{"compound": "wurtzite beryllium monoxide", "system": "F_{i}", "method": "r2SCAN", "remark": "the guest may have taken a host atom's site; this charge state isn't settled", "shortest F–Be bond length, q = +2 [Å]": 1.68}